DFT results

Compound  System  Functional  Remark  Vacuum level at the polarization's positive face minus that at its negative face [eV]
unsupported (101) nanosheet comprising 8 cationic layers of orthorhombic Pca21-ZrO2  polar direction c, surface excess of 1 O per 37 Å² on each side, as peroxo species  r2SCAN on r2SCAN+rVV10 geometries  not checked against measurements; it may have no barrier to the lower form; only metastable  -2.92